DFT results

PBE gives a neutral Cl vacancy (next to 4 K and 2 Na) in ordered Na0.5K0.5Cl (P4/mmm, tetragonal) (32-atom supercell, referenced to the pure elements) an energy of formation of 4.30 eV.

AM05 gives neutral Al on the Y site (site 1 of 2) in Y2ScAlN4 (yttrium scandium aluminum nitride) (P2/m, monoclinic) (32-atom supercell, referenced to the pure elements) (remark: doubtful: it includes the strain energy of another functional's geometry) an energy of formation of 1.92 eV.

PBEsol predicts that a neutral Cu vacancy (4-fold site) in SrCu2Sb2 (strontium copper antimonide) (P4/nmm, tetragonal) (30-atom supercell, referenced to the pure elements) has an energy of formation of 0.27 eV.

MACE-MPA-0+D3(BJ) (machine-learned potential) gives a neutral I-on-Bi antisite in NaLaBiI (P4/mmm) (32-atom cell, from the pure elements) an energy of formation of -1.41 eV.

PET-OMat-S (machine-learned potential) predicts that a neutral Al vacancy in InAlN2 (I-42d) (32-atom cell, from the pure elements) has an energy of formation of 9.28 eV.

r²SCAN predicts that a neutral Nb vacancy in K2TaNbO6 (Fm-3m) (40-atom cell, from the pure elements) has an energy of formation of 18.76 eV.

PBE predicts that neutral Ga on the P site in ordered GaP0.5Sb0.5 (P-4m2, tetragonal) (32-atom supercell, referenced to the pure elements) has an energy of formation of 1.27 eV.

LDA predicts that neutral O at an interstitial site in TiMoS2Se2 (P-6m2, hexagonal) (24-atom supercell, referenced to the pure elements) (remark: doubtful: it includes the strain energy of another functional's geometry) has an energy of formation of -2.34 eV.

PBE gives a neutral Se vacancy (site 3 of 4) in Sn3PtSe8 (P-3m1) (36-atom cell, from the pure elements) (remark: doubtful: it includes the strain energy of another functional's geometry) an energy of formation of 1.85 eV.

PBE predicts that neutral Si on the Ge site in ordered Ge0.25Si0.75O2 (P2/m, monoclinic) (48-atom supercell, referenced to the pure elements) (remark: doubtful: it includes the strain energy of another functional's geometry) has an energy of formation of -3.65 eV.

SevenNet-0 (machine-learned potential) predicts that a neutral Ni vacancy in Co3NiSi4 (cobalt nickel silicide) (R3, rhombohedral) (32-atom supercell, referenced to the pure elements) has an energy of formation of 0.99 eV.

PBE predicts that a neutral Zr vacancy in HfZrO4 (Pc) (24-atom cell, from the pure elements) (remark: doubtful) has an energy of formation of 15.49 eV.

SevenNet-0 (machine-learned potential) gives a neutral Si vacancy (site 1 of 4) in ordered Sn0.2Si0.8C (P3m1, trigonal) (30-atom supercell, referenced to the pure elements) an energy of formation of 8.17 eV.

PBEsol predicts that a neutral Ca vacancy in calcite CaCO3 (R-3c) (40-atom cell, from the pure elements) has an energy of formation of 9.96 eV.

PBEsol predicts that a neutral Bi vacancy in Bi2GeO5 (Cmc2_1, orthorhombic) (32-atom supercell, referenced to the pure elements) has an energy of formation of 6.73 eV.

PBE predicts that a neutral O interstitial in Sn3SiO8 (Cmmm) (24-atom cell, from the pure elements) has an energy of formation of 1.82 eV.

LAK predicts that a neutral C vacancy in Zr2AlC MAX phase (P63/mmc) (32-atom cell, from the pure elements) (remark: doubtful: it includes the strain energy of another functional's geometry) has an energy of formation of 2.85 eV.

PBE+D3(BJ) gives neutral Li at an interstitial site in CdI2-type MgBr2 (P-3m1, trigonal) (27-atom supercell at -0.5% equibiaxial strain parallel to (0001), Br-rich growth conditions) an energy of formation of 1.31 eV.

PET-OMat-S (machine-learned potential) predicts that a neutral Si vacancy (site 4 of 10) in Ge2Si5 (P1, triclinic) (28-atom supercell, Ge-rich conditions) has an energy of formation of 2.76 eV.

WC predicts that a neutral P vacancy in Ga3PAs2 (P3m1) (24-atom cell, from the pure elements) (remark: doubtful: it includes the strain energy of another functional's geometry) has an energy of formation of 3.07 eV.

PET-OMAD-S (machine-learned potential) gives a neutral Sb vacancy (5-fold site) in CsSb2Se4 (P-1, triclinic) (28-atom supercell, referenced to the pure elements) an energy of formation of 1.73 eV.

PBE predicts that a neutral Hg vacancy in ordered Hg0.5Zn0.5S (P3m1, trigonal) (36-atom supercell, referenced to the pure elements) has an energy of formation of 2.22 eV.

LDA predicts that a neutral Nb vacancy in VNbC2 (vanadium niobium carbide) (P-6m2, hexagonal) (36-atom supercell, referenced to the pure elements) (remark: doubtful: it includes the strain energy of another functional's geometry) has an energy of formation of 4.13 eV.

PBE gives a neutral Zr vacancy (site 1 of 2) in ordered Hf0.25Zr0.75O2 (P-42m, tetragonal) (24-atom supercell, referenced to the pure elements) an energy of formation of 15.95 eV.

PBE gives a neutral As vacancy (5-fold site) in TaAs2 (tantalum arsenide) (C2/m, monoclinic) (36-atom supercell, As-rich conditions) (remark: doubtful: it includes the strain energy of another functional's geometry) an energy of formation of 2.94 eV.

r²SCAN predicts that a neutral Hf vacancy (next to 5 C and 1 N) in TiHf2C2N (I4mm, tetragonal) (30-atom supercell, referenced to the pure elements) has an energy of formation of 7.53 eV.

WC predicts that a neutral P vacancy (site 2 of 2) in Ga3AlP2As2 (R3m, rhombohedral) (32-atom supercell, referenced to the pure elements) (remark: doubtful: it includes the strain energy of another functional's geometry) has an energy of formation of 3.17 eV.

vdW-DF-cx gives a neutral As vacancy (site 3 of 4) in a sheet of As2S3 (20-atom supercell, S-rich conditions) (remark: doubtful: it includes the strain energy of another functional's geometry) an energy of formation of 0.99 eV.

PET-MAD-S 1.6 (machine-learned potential) predicts that a neutral Pb vacancy (site 3 of 3) in Pb3Sn2S4Se (Cm, monoclinic) (30-atom supercell, referenced to the pure elements) has an energy of formation of 1.17 eV.

r²SCAN predicts that a neutral native Pd interstitial in kotulskite (PdTe) (32-atom supercell, Pd-rich conditions) (remark: doubtful: it includes the strain energy of another functional's geometry) has an energy of formation of 0.92 eV.

PBEsol predicts that a neutral Ge vacancy in GeSb2Se4 (R3m, rhombohedral) (28-atom supercell, referenced to the pure elements) (remark: doubtful: it includes the strain energy of another functional's geometry) has an energy of formation of 1.63 eV.

PET-OMat-S (machine-learned potential) predicts that a neutral Zr-on-Hf antisite (site 1 of 2) in Hf3ZrO8 (P-4m2) (48-atom cell, from the pure elements) has an energy of formation of 0.27 eV.